Calculated properties

compound & symmetry & system & theory & remark & result \\
\hline
Hf$_5$Mo$_5$Ge$_6$ & No. 150 & $\mathrm{Bi_{Ge}}$ (next to 2 Ge, 5 Hf and 4 Mo), site fraction 1/12 & DFT-PBEsol & doubtful: the average over energy may be far from the value at the Fermi level itself, and can even change the other way & electronic density of states near the Fermi level (within about 0.4 eV) 0.676 states/eV per atom \\
La$_2$PdCu$_3$Ge$_4$ & No. 115 & $\mathrm{Ge_{Cu}}^{0}$ (5-fold site), 30 atoms/cell & HISS & - & electronic density of states near the Fermi level (within about 0.4 eV) 0.290 states/eV per atom \\
WRh$_3$ & No. 194 & $\mathrm{Pd_{W}}$, site fraction 1/6 & DFT-PBEsol & - & electronic density of states near the Fermi level (within about 0.4 eV) 0.894 states/eV per atom \\
2H-NbSe2 & P63/mmc & Hf substituting for Nb, 1 in 8 & optB88-vdW & doubtful: the cells may differ in a second way, such as a distortion that only some of them made, so their differences needn't come from the stated change & electronic density of states near the Fermi level (within about 0.4 eV) 0.658 states/eV per atom \\
Sr$_3$ScTa$_2$O$_9$ & No. 164 & - & N12 & - & electronic density of states near the Fermi level (within about 0.4 eV) 0.194 states/eV per atom \\
MoCo3Si5 & I-4m2 & neutral Mo-on-Si antisite (site 3 of 3), 36-atom cell & hybrid DFT (HSE06) & - & electronic density of states near the Fermi level (within about 0.4 eV) 0.185 states/eV per atom \\
SrCuGaN & No. 129 & - & rVV10 & - & electronic density of states near the Fermi level (within about 0.4 eV) 0.295 states/eV per atom \\
NiAs-type IrSn & P63/mmc & Bi substituting for Ir, 16.7% Bi & DFT (LDA) & - & electronic density of states near the Fermi level (within about 0.4 eV) 0.529 states/eV per atom \\
delta′-dititanium nitride & No. 141 & $\mathrm{Nb_{Ti}}$, 12.5% Nb doping & LAK & doubtful: the cell isn't fully relaxed & electronic density of states near the Fermi level (within about 0.4 eV) 0.525 states/eV per atom \\
WMo$_2$Ru$_5$ & No. 42 & $\mathrm{Ru_{W}}^{0}$, 32 atoms/cell & MS2 & - & electronic density of states near the Fermi level (within about 0.4 eV) 0.872 states/eV per atom \\
PtAl$_4$Si & No. 166 & $\mathrm{Va_{Pt}}^{0}$, 24 atoms/cell & DFT (r2SCAN) & - & electronic density of states near the Fermi level (within about 0.4 eV) 0.294 states/eV per atom \\
Sc$_5$Sb$_3$S & No. 193 & $\mathrm{In_{Sc}}$ (8-fold site), 3.33% In doping & HSE03 & - & electronic density of states near the Fermi level (within about 0.4 eV) 0.568 states/eV per atom \\
SnGeTe$_3$ & No. 162 & $\mathrm{Te_{Sn}}^{0}$, 30 atoms/cell & hybrid DFT (HSE06) & - & electronic density of states near the Fermi level (within about 0.4 eV) 0.229 states/eV per atom \\
iron monoboride (FeB) & No. 63 & $\mathrm{As_{Fe}}$, site fraction 1/12 & DFT-PBEsol & - & electronic density of states near the Fermi level (within about 0.4 eV) 0.665 states/eV per atom; spin polarisation in the vicinity of the Fermi level -25.11 %; net μ$_{spin}$ per cell 6.081 μB; largest atomic spin magnetic moment 0.866 μB \\
NbIr & No. 51 & $\mathrm{Au_{Nb}}$ (site 2 of 2), site fraction 1/12 & DFT-PBEsol & - & electronic density of states near the Fermi level (within about 0.4 eV) 0.757 states/eV per atom \\
Ta$_7$Mo & No. 47 & - & DFT-PBEsol & - & electronic density of states near the Fermi level (within about 0.4 eV) 1.150 states/eV per atom \\
MgScMoO4 & Imma & Ta substituting for Mo, 25% Ta & r2SCAN+D3(BJ)-ATM & - & electronic density of states near the Fermi level (within about 0.4 eV) 0.352 states/eV per atom \\
Cd$_4$SnS$_4$Se & No. 8 & $\mathrm{Va_{Cd}}^{0}$ (site 4 of 4), 30 atoms/cell & v2-sregTM & - & electronic density of states near the Fermi level (within about 0.4 eV) 0.150 states/eV per atom \\
Heusler HfCo$_2$Ga & - & - & DFT-PBEsol & - & electronic density of states near the Fermi level (within about 0.4 eV) 0.567 states/eV per atom; spin polarisation in the vicinity of the Fermi level 33.18 %; largest atomic spin magnetic moment 0.552 μB \\
Mn$_2$Au$_3$Al & No. 99 & - & DFT-PBEsol & - & electronic density of states near the Fermi level (within about 0.4 eV) 0.573 states/eV per atom; spin polarisation in the vicinity of the Fermi level -45.10 %; largest atomic spin magnetic moment 3.934 μB \\
BaO$_2$F & No. 160 & - & r2SCAN+SOC & - & electronic density of states near the Fermi level (within about 0.4 eV) 0.836 states/eV per atom \\
RhCoCu2Al6 & P3m1 & neutral Co-on-Al antisite (next to 6 Al, 4 Cu and 1 Rh), 30-atom cell & OFR2 & - & electronic density of states near the Fermi level (within about 0.4 eV) 0.429 states/eV per atom; spin polarisation in the vicinity of the Fermi level -6.22 %; net μ$_{spin}$ per cell 1.857 μB; largest atomic spin magnetic moment 1.666 μB \\
L21 Rh$_2$NiSn & - & $\mathrm{Ag_{Rh}}$, site fraction 1/16 & DFT (r2SCAN) & doubtful: the cells may be in different spin or electronic states, so their differences needn't come from the stated change & electronic density of states near the Fermi level (within about 0.4 eV) 0.730 states/eV per atom; net μ$_{spin}$ per cell 8.628 μB; largest atomic spin magnetic moment 0.924 μB \\
Ti$_2$FePt & No. 123 & - & hybrid DFT (HSE06) & - & electronic density of states near the Fermi level (within about 0.4 eV) 0.542 states/eV per atom \\
Ta$_5$Al$_3$ & No. 65 & $\mathrm{Si_{Al}}$ (next to 4 Al and 8 Ta), site fraction 1/12 & DFT-PBEsol & - & electronic density of states near the Fermi level (within about 0.4 eV) 0.581 states/eV per atom \\
NbV$_2$Ga$_2$ & No. 127 & $\mathrm{Ti_{V}}$, site fraction 1/12 & DFT (r2SCAN) & - & electronic density of states near the Fermi level (within about 0.4 eV) 0.557 states/eV per atom \\
C15 NbCo$_2$ & - & $\mathrm{Lu_{Nb}}$, site fraction 1/8 & DFT (r2SCAN) & doubtful: the cells may be in different spin or electronic states, so their differences needn't come from the stated change & electronic density of states near the Fermi level (within about 0.4 eV) 1.028 states/eV per atom; net μ$_{spin}$ per cell 24.59 μB \\
Hf$_3$Zr$_3$TiN$_7$ & No. 107 & - & rev-vdW-DF2 & - & electronic density of states near the Fermi level (within about 0.4 eV) 0.348 states/eV per atom \\
ScAsTe & No. 129 & $\mathrm{Si_{As}}$, site fraction 1/8 & M06-SX & - & electronic density of states near the Fermi level (within about 0.4 eV) 0.201 states/eV per atom \\
La3Se4 & I-43d & - & DFT-PBEsol & - & electronic density of states near the Fermi level (within about 0.4 eV) 0.674 states/eV per atom \\
FeCoAl2 & P4/mmm & - & DFT (r2SCAN) & doubtful & electronic density of states near the Fermi level (within about 0.4 eV) 0.515 states/eV per atom; spin polarisation in the vicinity of the Fermi level -54.77 %; largest atomic spin magnetic moment 1.389 μB \\
W$_3$Mo$_3$Cr$_2$N$_8$ & No. 156 & - & hybrid DFT (HSE06) & - & electronic density of states near the Fermi level (within about 0.4 eV) 0.331 states/eV per atom \\